Simulation summary

α-cristobalite SiO2(101) with 4.9 single silanols per nm², band of the Hf-N stretch of NH2 bonded to Hf (mixed with the rock of NH2 bonded to Hf; one mode per cell) at the reacting site after the step O-HfI3* + NH3 → O-HfI2(NH2)* + HI (earlier: HfI4 binds at O-H and loses I as HI), 1.6 nm² cell
functional: r²SCAN+rVV10
remark: not checked against measurements; the product may have lower forms
integrated IR absorption intensity per cell, polarised along the surface normal: 0.1 km/mol

Si(110) surface with all other sites capped by H, band of the rock of GeH2 bonded to Ge and Si (mixed with the rock of GeH3 bonded to Ge; one mode per cell) at the reacting site after the step Ge2H6(g) → Ge2H5* + H* (at two bonded surface atoms (bare Si and bare Si)), simulation cell of 1.3 nm²
functional: r²SCAN+rVV10
remark: not checked against measurements; the product may have lower forms; less sure, as it couples to atoms that were held
integrated IR absorption intensity per cell, polarised along the surface normal: 0.0 km/mol

bare Ru(0001), band of the antisymmetric deformation of CH3 bonded to Ru and Si (the lower in wavenumber of 2 such; 2 modes per cell) at the reacting site after the step SiHMe3 → SiMe3* + H*, 1.0 nm² cell
functional: rev-vdW-DF2
remark: not checked against measurements; the product may have lower forms
integrated IR absorption intensity per cell, polarised along the surface normal: 1.8 km/mol

OH-terminated amorphous InGaZnO₄ (6.9 OH nm⁻²), band of the bend of OH bonded to Ga (one mode per cell) at the reacting site after the step O-SiH2(NEt2)* + H2O → O-SiH2(OH)* + HNEt2 (earlier: SiH2(NEt2)2 binds at O-H and loses NEt2 as HNEt2), simulation cell of 1.2 nm²
functional: GGA-PBEsol
remark: not checked against measurements; one small patch, and a learned potential made the glass; the product may have lower forms
integrated IR absorption intensity per cell, polarised along the surface normal: 11 km/mol

β-Si₃N₄(0001) with 6.0 NH₂/nm² and 6.0 NH/nm², band of the antisymmetric N-C stretch of CH3 bonded to N (one mode per cell) at the reacting site after the step N-Hf(NH2)(NMe2)2* + NH3 → N-Hf(NH2)2(NMe2)* + HNMe2 (earlier: Hf(NMe2)4 binds at N-H and loses NMe2 as HNMe2, then NH3 replaces the grafted group's NMe2 with NH2, releasing HNMe2), simulation cell of 1.5 nm²
functional: rev-vdW-DF2
remark: not checked against measurements; the product may have lower forms
integrated IR absorption intensity per cell, polarised along the surface normal: 0.1 km/mol